- Al2RhV3O12 (C2/m), germanium on the vanadium site: r²SCAN, against HSE06's band edges acceptor charge transition level referenced to the VBM 1.43 eV, min(ET − EV, EC − ET) for the deepest defect level 1.43 eV
- 4H-SiC, scandium on the silicon site: r²SCAN, against HSE06's band edges acceptor charge transition level referenced to the VBM 0.66 eV, min(ET − EV, EC − ET) for the deepest defect level 0.66 eV
- TlSnCl5 (C2/m), gallium on the tin site: r²SCAN+rVV10, against HSE06's band edges acceptor charge transition level referenced to the VBM 1.64 eV, min(ET − EV, EC − ET) for the deepest defect level 1.64 eV
- BiAuW2O8 (C2/c), niobium on the tungsten site: r²SCAN, against HSE06's band edges acceptor charge transition level referenced to the VBM 0.48 eV, min(ET − EV, EC − ET) for the deepest defect level 0.48 eV, classical energy barrier to non-radiative capture at the defect 0.78 eV